PBEsol predicts that Rh2S3 in R-3c (remark: doubtful: it includes the strain energy of another functional's geometry) has a formation energy from the elements of -0.6 eV per atom. As measured, Rh2S3 (Pbcn) has a formation enthalpy of -262.8 kJ/mol (298 K).
PET-OMat-S+D3(BJ) (machine-learned potential) predicts that a 2D sheet of TiSn3S7Se in Cm, monoclinic (layer count 1) has a formation energy from the elements of -0.6 eV per atom.
PET-OMat-S+D3(BJ) (machine-learned potential) gives In2PBr in Pmn2_1, orthorhombic a formation energy from the elements of -0.4 eV per atom.
PBE gives Ti2CN in P-3m1 a formation energy from the elements of -1.1 eV per atom.
RPBE gives Pd3IrCo6 in Pm (remark: doubtful: it includes the strain energy of another functional's geometry) a formation energy from the elements of 0.1 eV per atom.
PBE+D3 predicts that InGaP2 in P3m1 (remark: doubtful: it includes the strain energy of another functional's geometry) has a formation energy from the elements of -0.3 eV per atom.
PBE gives Ti4AlSi4Ge3 in C2 a formation energy from the elements of -0.4 eV per atom.
LDA gives Janus SnSSe (remark: doubtful: it includes the strain energy of another functional's geometry) a formation energy from the elements of -0.4 eV per atom.
SevenNet-0 (machine-learned potential) predicts that SrCu2O2 in I41/amd has a formation energy from the elements of -1.4 eV per atom.
PBE gives Al10As2Sb3P5 in Pm, monoclinic (remark: doubtful: it includes the strain energy of another functional's geometry) a formation energy from the elements of -0.4 eV per atom.
LDA gives Bi3SbO4Br4 in I4mm a formation energy from the elements of -1.5 eV per atom.
PET-OMAD-S (machine-learned potential) gives GaAlNP in P2221 a formation energy from the elements of -0.5 eV per atom.
PET-OMat-S (machine-learned potential) predicts that Co2GeSi in P21 has a formation energy from the elements of -0.4 eV per atom.
PBE predicts that ordered InP0.5Sb0.5 in P3m1, trigonal has a formation energy from the elements of -0.1 eV per atom.
PBEsol predicts that HfTiGe2Si2 in F222 has a formation energy from the elements of -0.5 eV per atom.
PBEsol+D3(BJ) gives In3Al2GaS2Se4 in Cm, monoclinic (remark: doubtful: it includes the strain energy of another functional's geometry) a formation energy from the elements of -0.6 eV per atom.
PET-OMat-S (machine-learned potential) gives YAu4In in F-43m a formation energy from the elements of -0.5 eV per atom.
PET-MAD-S 1.6 (machine-learned potential) predicts that SrGaAl in P-6m2, hexagonal has a formation energy from the elements of -0.5 eV per atom.
PBEsol gives Ta2NbN3 in P-62m, hexagonal a formation energy from the elements of -1.3 eV per atom.
LDA gives SnPb3Ge4 in Amm2 a formation energy from the elements of 0.2 eV per atom.
r²SCAN gives B6P5N in Cm, monoclinic a formation energy from the elements of -0.4 eV per atom.
PBEsol+D3 gives ordered Ge0.5Si0.5O2 in Cmmm, orthorhombic (remark: doubtful: it includes the strain energy of another functional's geometry) a formation energy from the elements of -2.3 eV per atom.
PET-OMat-S (machine-learned potential) predicts that ZnCd3TeSe3 in R3m, rhombohedral has a formation energy from the elements of -0.6 eV per atom.
PET-OMAD-S (machine-learned potential) predicts that CsKSn4Cl10 in I422 has a formation energy from the elements of -1.3 eV per atom.
PBE predicts that TiSi (titanium monosilicide) in Cmmm, orthorhombic has a formation energy from the elements of -0.5 eV per atom. Experiment gives TiSi (Pnma) a formation enthalpy of -39.2 kcal/mol (298 K).
PBEsol gives ε-Cu3Sn in Pmmn a formation energy from the elements of 0.0 eV per atom. In the lab, Cu3Sn (Pmmn) shows a formation enthalpy of -32.8 kJ/mol, or -0.085 eV/atom (orthorhombic Cu3Ti type).
PBE+D3(BJ) predicts that ordered CdTe0.25Se0.75 in P-43m, cubic has a formation energy from the elements of -0.5 eV per atom.
PBE gives ordered Bi2S2.5Te0.5 in C2/m, monoclinic (remark: doubtful: it includes the strain energy of another functional's geometry) a formation energy from the elements of -0.3 eV per atom.
MACE-MPA-0 (machine-learned potential) predicts that KScO2 in R-3m, rhombohedral has a formation energy from the elements of -2.9 eV per atom.
PBEsol predicts that CoAg in P-6m2, hexagonal has a formation energy from the elements of 0.5 eV per atom.
LDA gives a 2D sheet of Sb2STe2 in R3m, rhombohedral (layer count 1) (remark: doubtful: it includes the strain energy of another functional's geometry) a formation energy from the elements of -0.1 eV per atom.
PBEsol predicts that CuNiSeS in P3m1 has a formation energy from the elements of -0.2 eV per atom.